{"compound": "KTaO3", "space_group": "#221", "system": "cubic perovskite, uniaxial tension along [110], lateral stresses relaxed", "method": "r²SCAN", "remark": "this method missed its lab check; run without spin, though a magnetic state lies lower at the highest stress; in r2SCAN an instability sets in before the peak", "ideal tensile strength (first maximum of the true stress) [GPa]": 62.5, "theoretical strength as a fraction of the modulus of elasticity E": 0.205}
{"compound": "Mo", "space_group": "Im-3m", "system": "ordered alloy with Pt on 1 of 16 Mo sites, neutral Mo15Pt cell of symmetry Pm-3m, in tension along [100], other stresses relaxed", "method": "RPBE", "remark": "not checked against measurements; earlier instabilities weren't tested", "ideal tensile strength (first maximum of the true stress) [GPa]": 19.1, "nominal tensile strain at the stress maximum [%]": 11.2, "solute-induced relative change in the host's ideal strength in tension [%]": -30.4}
{"compound": "Ru", "space_group": "#225", "system": "under uniaxial tension along [210], all other stress components relaxed", "method": "r²SCAN", "remark": "this method missed its lab check; in r2SCAN an instability sets in before the peak", "ideal tensile strength (first maximum of the true stress) [GPa]": 41.4, "theoretical strength as a fraction of the modulus of elasticity E": 0.096}
{"compound": "(11-21) symmetric tilt boundary of hcp titanium with tilt axis [1-100]", "system": "cutoff 450 eV, 36-site bicrystal, shortest transverse dimension 5.1 Å, GBs spaced 13 Å, strained in tension along the normal at 0 K with transverse lattice vectors frozen", "method": "RPBE", "remark": "not checked against measurements; a lower structure of the boundary may exist; the cell's two boundaries interact; usually a few % past an instability", "peak normal stress σ_max in an ab initio tensile test [GPa]": 16.1}
{"compound": "perfect-lattice fcc Cu", "system": "ideal tension perpendicular to (321), 0 K, in-plane lattice held, zero shear strain, minimum-size cell with no slip freedom", "method": "GGA-PBEsol", "remark": "not checked against measurements", "peak normal stress σ_max in an ab initio tensile test [GPa]": 23.4}
{"compound": "Σ3 (112)[1-10] symmetric tilt grain boundary in CsCl-type IrAl", "system": "cutoff 450 eV, 40-site bicrystal, shortest transverse dimension 4.2 Å, GBs spaced 12 Å, strained in tension along the normal at 0 K with transverse lattice vectors frozen", "method": "r²SCAN", "remark": "not checked against measurements; usually a few % past an instability", "peak normal stress σ_max in an ab initio tensile test [GPa]": 30.9}
{"compound": "PtAl2", "space_group": "Fm-3m", "system": "fluorite-type structure, under a constant hydrostatic tension of 2 GPa, in tension along [100], other stresses relaxed, stress and strain counted from the hydrostatic state", "method": "GGA-PBEsol", "remark": "not checked against measurements; in r2SCAN an instability sets in before the peak", "ideal tensile strength (first maximum of the true stress) [GPa]": 35.9, "nominal tensile strain at the stress maximum [%]": 52.5}
{"compound": "CoFe", "space_group": "#221", "system": "under uniaxial tension along [110], all other stress components relaxed", "method": "GGA-PBEsol", "remark": "this method missed its lab check; in PBEsol an instability sets in before the peak", "ideal tensile strength (first maximum of the true stress) [GPa]": 38.8, "theoretical strength as a fraction of the modulus of elasticity E": 0.142}
{"compound": "W", "space_group": "#229", "system": "ordered alloy with Sn substituting for 1 of 16 W atoms, neutral W15Sn supercell, space group Pm-3m, uniaxial tension along [100], transverse stresses relaxed", "method": "GGA-PBEsol", "remark": "not checked against measurements; earlier instabilities weren't tested", "ideal tensile strength (first maximum of the true stress) [GPa]": 22.6, "nominal tensile strain at the stress maximum [%]": 12.5, "solute-induced relative change in the host's ideal strength in tension [%]": -24.1}
{"compound": "ZnO", "space_group": "#186", "system": "B4 phase, fixed isotropic pressure 8 GPa, tensile axis [2-1-10], all other stresses relaxed, hydrostatic state as the reference for stress and strain", "method": "HSE06 on r2SCAN geometries", "remark": "not checked against measurements", "estimated ideal tensile strength σ_ideal at the r2SCAN peak-stress strain [GPa]": 12.5}
{"compound": "BN", "space_group": "#186", "system": "wurtzite-type, stretched along [10-10] with transverse and shear stresses relaxed to zero", "method": "HSE06 on r2SCAN geometries", "remark": "the same calculation in r2SCAN missed its lab check", "estimated ideal tensile strength σ_ideal at the r2SCAN peak-stress strain [GPa]": 74.7}
{"compound": "TiN", "space_group": "#225", "system": "ordered alloy with F substituting for 1 of 8 N atoms, neutral Ti8N7F cell of symmetry Fm-3m, in tension along [100], other stresses relaxed", "method": "GGA-PBEsol", "remark": "not checked against measurements; earlier instabilities weren't tested; the pure host has one before its peak", "ideal tensile strength (first maximum of the true stress) [GPa]": 27.4, "nominal tensile strain at the stress maximum [%]": 12.5, "solute-induced relative change in the host's ideal strength in tension [%]": -17.5}